First-principles data

When HfNbSe2Te2 (P-3m1, no. 164) is calculated with r2SCAN+rVV10 (remark: without LO-TO splitting), the highest Γ-point phonon frequency is 259 cm⁻¹.
We ran r2SCAN on LiPd2Ni9 (P-3m1, no. 164) (at the lattice parameters of LiPd2Cu9) (remark: without LO-TO splitting) and found that its highest Γ-point phonon frequency is 407 cm⁻¹.
When CrRh2 (Immm, no. 71) (at the lattice parameters of MoRh2) is calculated with PBEsol (remark: without LO-TO splitting), the highest Γ-point phonon frequency is 190 cm⁻¹.
When Ga2AlNAs2 (I-4m2, no. 119) (pressure: 2.5 GPa) is calculated with PBEsol (remark: without LO-TO splitting), the highest Γ-point phonon frequency is 468 cm⁻¹.